- low-density amorphous InGaZnO4 (5.24 g/cm³), O atom (bonded to 1 Ga and 2 Zn at 1.85 to 1.99 Å), quenched, defect-free, sample ID 3: r2SCAN with semicore states (remark: such values missed their lab check; a learned potential made the glass) ¹⁷O quadrupole coupling C_Q (eQV_zz/h) 5.04 MHz